Crystal & Space group & System & Method & Remark & Electron affinity [eV] & experiment \\
\hline
CsTiTe$_2$ & C2/c & (001) surface, thickness t = 8.8 Å & LDA & - & 3.93 & - \\
BiAs3 & R-3m & (0001) surface, 7.3 Å film & r2SCAN & - & 4.27 & - \\
InGa$_2$Te$_3$ & Cm & two-dimensional structure, layer count 1 & r²SCAN+rVV10 & - & 3.52 & - \\
ordered PbS$_{0.5}$Te$_{0.5}$ & R3m & (11$\bar{2}$0) surface, thickness t = 12.8 Å & r2SCAN & - & 3.43 & - \\
W2Mo3S9Se & Cm & sheet, 1 layer & HSE06+D3(BJ) & doubtful & 3.94 & - \\
Sr$_2$MgBi$_2$ & Cmc2$_1$ & (100) surface, thickness t = 9.7 Å & HSE06 & - & 3.20 & - \\
CsCaBr$_3$ & Cmcm & (100) surface, thickness t = 8.6 Å & r2SCAN & - & 1.95 & - \\
ordered Cd$_{0.5}$Zn$_{0.5}$O & Pna2$_1$ & (010) surface, thickness t = 10.3 Å & HSEsol & - & 4.67 & - \\
TiS2 & P63mc & sheet, 2 layers & optPBE-vdW & doubtful: the smearing may have much effect on the result & 5.95 & - \\
K$_2$Na$_2$HgAs$_2$ & R$\bar{3}$m & (11$\bar{2}$0) surface, thickness t = 13.3 Å & r²SCAN+D3(BJ)-ATM & - & 2.44 & - \\
SnAg$_2$BeS$_4$(100) slab & #82 & thickness t = 14.1 Å & MS0 & - & 3.75 & - \\
BaMg$_2$As$_2$ & I4/mmm & (100) surface, thickness t = 8.6 Å & LDA & - & 3.75 & - \\
CuGeNO & Pmc21 & (010) surface, 13.5 Å film & SOGGA & - & 4.83 & - \\
Ag$_2$AlF$_5$ & - & thin film exposing the (010) face, ~14 Å thick, indexed on the ordered crystal's axes, outermost F replaced by Cl & HSE06 & - & 5.57 & - \\
ZnO & I4cm & (110) surface, thickness t = 9.0 Å & LDA & - & 4.93 & ZnO (P63mc): electron affinity 4.3 eV (n-type) \\
Al$_2$GeTe & I$\bar{4}$2d & (110) surface, thickness t = 14.8 Å & HSE06 & - & 4.20 & - \\